LiAlS2O8 (C2/m) by r2SCAN shifted to the HSE06 gap → refractive index at 589 nm for light polarized along b 1.61, n (λ = 589 nm, E at 15° to a) 1.61, refractive index at 19° from [001] at a wavelength of 589 nm 1.63
Bi3S4Cl (C2/m) by r2SCAN+rVV10 shifted to the HSE06 gap → n (λ = 589 nm, E at 31° to a) 4.06, refractive index at 54° from [001] at a wavelength of 589 nm 4.12, refractive index at 589 nm for light polarized along b 4.74
lead telluride PbTe (P63/mmc) by r2SCAN+rVV10 shifted to the HSE06 gap → ordinary index n_o at 589 nm (E ⊥ c) 6.28, refractive index n in the crystallographic c direction at λ = 589 nm 8.39 [lab value: PbTe (Fm-3m): refractive index = 5.64 (infrared), refractive index = 5.5 (at 10600 nm, 298 K)]
C16H13Cl2N3S (C2/c) by r2SCAN+rVV10 shifted to the HSE06 gap → n (λ = 589 nm, E at 29° to a) 1.60, refractive index at 31° from [001] at a wavelength of 589 nm 2.11, refractive index at 589 nm for light polarized along b 2.40
YErNCl3 (C2/m) by r2SCAN+rVV10 shifted to the HSE06 gap → n (λ = 589 nm, E at 24° to a) 2.00, refractive index at 589 nm for light polarized along b 2.05, refractive index at 53° from [001] at a wavelength of 589 nm 2.06
BiGaSe3O9 (P212121) by r2SCAN shifted to the HSE06 gap → index of refraction for a-polarized light (589 nm) 1.98, refractive index at 589 nm for light polarized along b 2.01, refractive index n in the crystallographic c direction at λ = 589 nm 1.98
RaMgS2 (Pmmn) by r2SCAN+rVV10 shifted to the HSE06 gap → index of refraction for a-polarized light (589 nm) 2.20, refractive index at 589 nm for light polarized along b 2.22, refractive index n in the crystallographic c direction at λ = 589 nm 2.23
CH4NaO7P2Sm (P21/c) by r2SCAN+rVV10 shifted to the HSE06 gap → n (λ = 589 nm, E at 41° to a) 1.67, refractive index at 589 nm for light polarized along b 1.69, refractive index at 42° from [001] at a wavelength of 589 nm 1.70
Zr2N2Se (P-3m1) by r2SCAN shifted to the HSE06 gap → ordinary index n_o at 589 nm (E ⊥ c) 3.14, refractive index n in the crystallographic c direction at λ = 589 nm 3.21
ZnSc2VO6 (P1) by r2SCAN+U shifted to the HSE06 gap → refractive index at 21° from [001] at a wavelength of 589 nm 2.12, n(589 nm) at 20° from the b axis 2.15, n (λ = 589 nm, E at 16° to a) 2.25
C6H16ClN (P31c) by r2SCAN+rVV10 shifted to the HSE06 gap → ordinary index n_o at 589 nm (E ⊥ c) 1.59, refractive index n in the crystallographic c direction at λ = 589 nm 1.60
TlCdF3 (R3c) by r2SCAN shifted to the HSE06 gap → ordinary index n_o at 589 nm (E ⊥ c) 1.81, refractive index n in the crystallographic c direction at λ = 589 nm 1.80
Cu4IBr2Cl (I-42m) by r2SCAN shifted to the HSE06 gap → ordinary index n_o at 589 nm (E ⊥ c) 2.26, refractive index n in the crystallographic c direction at λ = 589 nm 2.27
bismuth tantalum oxide BiTaO4 (Pnc2) by r2SCAN shifted to the HSE06 gap with spin–orbit coupling → index of refraction for a-polarized light (589 nm) 2.52, refractive index at 589 nm for light polarized along b 2.41, refractive index n in the crystallographic c direction at λ = 589 nm 2.26
rubidium thallium tantalum chloride RbTl2TaCl8 (P2/m) by r2SCAN+rVV10 shifted to the HSE06 gap → n (λ = 589 nm, E at 23° to a) 2.01, refractive index at 589 nm for light polarized along b 2.25, refractive index at 43° from [001] at a wavelength of 589 nm 2.42
C8H4F3NO3 (Pnma) by r2SCAN+rVV10 shifted to the HSE06 gap → index of refraction for a-polarized light (589 nm) 1.94, refractive index at 589 nm for light polarized along b 1.49, refractive index n in the crystallographic c direction at λ = 589 nm 2.01